Crystal & Symmetry & Functional & Bulk modulus B [GPa] & measured \\
\hline
Th$_3$IrTe$_2$ & No. 12 & r²SCAN+rVV10 & 71 & - \\
Sc$_2$CdN & No. 63 & r²SCAN & 103 & - \\
chalcopyrite cadmium silicon arsenide & No. 122 & r²SCAN+rVV10 & 71 & - \\
Si2S3 & Pnma & r²SCAN+rVV10 & 28 & - \\
SrB4O7 & Pmn21 & r²SCAN+rVV10 & 164 & - \\
Sn$_2$SiSe$_6$ & No. 15 & r²SCAN+rVV10 & 17 & - \\
monoclinic wolframite scandium niobate & - & r²SCAN & 180 & - \\
Cu$_3$Ga$_3$Te$_4$Se$_2$ & No. 5 & r²SCAN+rVV10 & 62 & - \\
AlB2-type vanadium diboride & No. 191 & r²SCAN & 296 & bulk modulus 322 GPa \\
Nb2Mn3Ir & P63/mmc & r²SCAN & 164 & - \\
FeAg & No. 123 & r²SCAN & 128 & - \\
DyFeO3 & Pm-3m & r²SCAN+U & 201 & - \\
YAl$_3$C$_3$ & No. 194 & r²SCAN & 168 & - \\
Au$_3$Tl$_2$Te$_2$ & No. 199 & r²SCAN+rVV10 & 31 & - \\
CrHf$_4$N$_5$ & No. 166 & r²SCAN & 272 & - \\
Sc7Au2Se2 & Imm2 & r²SCAN & 85 & - \\
K$_2$Bi$_8$Se$_{13}$ & No. 12 & r²SCAN+rVV10 & 34 & - \\
InHf$_4$N$_3$ & No. 160 & r²SCAN & 198 & - \\
Ba$_3$WN$_4$ & No. 61 & r²SCAN & 49 & - \\
zinc blende cobalt(II) oxide & - & r²SCAN+U+rVV10 & 147 & CoO (halite, Fm-3m): bulk modulus 191 GPa (298 K, isothermal) \\
Dy$_2$Pd$_2$In & No. 127 & r²SCAN & 95 & - \\
V$_{2}$TbK$_{2}$RbO$_{8}$ & P$\bar{3}$m1 & r²SCAN+rVV10 & 54 & - \\
Cu$_2$ZrSe$_3$ & No. 12 & r²SCAN+rVV10 & 57 & - \\
PbRhTe & No. 14 & r²SCAN & 89 & - \\
Ti$_5$CuGa$_3$ & No. 193 & PBEsol & 131 & - \\
Cr4SnS8 & F-43m & r²SCAN+U & 62 & - \\
Nd$_2$Ru$_3$IrB$_4$ & No. 115 & r²SCAN & 126 & - \\
La$_2$Pd$_3$Cu$_2$ & No. 63 & r²SCAN & 93 & - \\
VMn2B4 & Immm & r²SCAN & 257 & - \\
LaRhF$_6$ & No. 148 & r²SCAN & 18 & - \\
Ba2Zn3In5 & Ibam & r²SCAN & 45 & - \\
Sr$_2$Bi$_2$O$_2$Se$_3$ & No. 12 & r²SCAN+rVV10 & 47 & - \\